First-principles data

freestanding (110)-oriented monoclinic HfO₂ (P21/c) thin film with a thickness of 8 cation layers, uncovered surfaces, 1×2 periodic cell by r2SCAN+rVV10 (remark: not checked against measurements) => mean cation q_Bader (cation layer 1 from the surface, two-face average) 2.58 e, mean cation q_Bader (cation layer 2 from the surface, two-face average) 2.63 e, mean cation q_Bader (cation layer 3 from the surface, two-face average) 2.65 e, mean cation q_Bader (cation layer 4 from the surface, two-face average) 2.65 e
a free-standing (011) film of 8 cation layers cut from polar orthorhombic (Pca21) Hf0.5Zr0.5O2, polar axis c, Hf and Zr in alternate planes, with 3 HF taken up on each face per 37 Å² cell by r2SCAN+rVV10 (remark: not checked against measurements) => layer-averaged cation Bader charge (cation layer 1, numbered from the positive face of the polarisation) 2.70 e, layer-averaged cation Bader charge (cation layer 2, numbered from the positive face of the polarisation) 2.68 e, layer-averaged cation Bader charge (cation layer 3, numbered from the positive face of the polarisation) 2.67 e, layer-averaged cation Bader charge (cation layer 4, numbered from the positive face of the polarisation) 2.67 e, layer-averaged cation Bader charge (cation layer 5, numbered from the positive face of the polarisation) 2.67 e, layer-averaged cation Bader charge (cation layer 6, numbered from the positive face of the polarisation) 2.67 e
freestanding ZrO₂ membrane with (001) faces and 6 cation layers, derived from the polar oIII polymorph (Pca2_1), polar axis c, with 1 × (O added as a peroxide) on each face per 27 Å² cell, faces named by its polarization as cut by r2SCAN+rVV10 (remark: not checked against measurements; the film left that phase as it relaxed, and what it became depends on the search) => layer-averaged cation Bader charge (cation layer 1, numbered from the positive face of the polarisation) 2.62 e, layer-averaged cation Bader charge (cation layer 2, numbered from the positive face of the polarisation) 2.67 e, layer-averaged cation Bader charge (cation layer 3, numbered from the positive face of the polarisation) 2.67 e, layer-averaged cation Bader charge (cation layer 4, numbered from the positive face of the polarisation) 2.67 e, layer-averaged cation Bader charge (cation layer 5, numbered from the positive face of the polarisation) 2.67 e, layer-averaged cation Bader charge (cation layer 6, numbered from the positive face of the polarisation) 2.62 e